{"formula": "hexagonal InMoN2", "sg": "P-6m2, hexagonal", "xc": "r²SCAN", "crystallographic density Dx [g/cm³]": 7.70, "atomisation energy per atom [eV per atom]": 4.65, "DOS(EF) [per eV per atom]": 0.507}
{"formula": "SnSe containing 10^19.7 Ag atoms/cm³, grown at 700 °C and anion richness 0.9 (0 = anion-poor, 1 = anion-rich)", "xc": "VASP (PBEsol with hybrid band edges)", "remark": "in holes, at the solubility limit", "log10 doping limit (cm⁻³)": 19.77}
{"formula": "rhombohedral Bi3LuO6", "sg": "R-3, rhombohedral", "xc": "r²SCAN", "crystallographic density Dx [g/cm³]": 8.83, "energy above the convex hull of competing phases [meV per atom]": 67, "atomisation energy per atom [eV per atom]": 4.68}
{"formula": "monoclinic F7NiTl", "sg": "P21, monoclinic", "case": "element: F, temperature: 800, vacancies: 0", "xc": "PET-MAD, by classical dynamics", "remark": "an upper limit", "log₁₀ Dtr of F in the defect-free crystal at 800 K (uMLIP-MD, value or upper bound) [cm²/s]": -7.41, "log₁₀ σ_ion of F (value or upper limit, 800 K, perfect crystal, uMLIP-MD) [S/cm]": -2.26}